| Compound | Case | Method | Remark | Bader charge on C in the ground state [e] | q_Bader(C) with the core hole (hole charge included) [e] | Increase in the adsorbate's Bader electron population with the core hole (an overestimate of the charge transfer) |
|---|---|---|---|---|---|---|
| dried a-SiO2 with strained, exposed Si atoms and 1.4 free OH groups per nm² | C atom (bonded to 2 H and 2 C; C-C 1.52 to 1.54 Å) of intact adsorbed BuPO3H2, coverage = 0.69/nm2 | r²SCAN on r²SCAN+rVV10 geometries | one small patch, and a learned potential made the glass; the surface is metastable, as it has a lower form; at best metastable, as a reacted form is lower | 0.12 | -1.04 | 0.06 |
| Ru(0001), with a full layer of H in fcc hollows | C atom (in C2H3; bonded to H and C, and to 3 Ru of the surface) of reacted C2H2 (turned into C2H3 (with H from the slab, on Ru)), coverage 0.99 per nm² | r²SCAN on r²SCAN+rVV10 geometries | other products may be lower | -0.35 | -1.14 | 0.97 |
| clean (100) surface of silicon with p(2×2) ordering of buckled dimers | C atom (bonded to 3 H and C) of intact adsorbed EtCOOH, coverage = 0.85/nm2 | r²SCAN on r²SCAN+rVV10 geometries | - | 0.10 | -1.09 | 0.18 |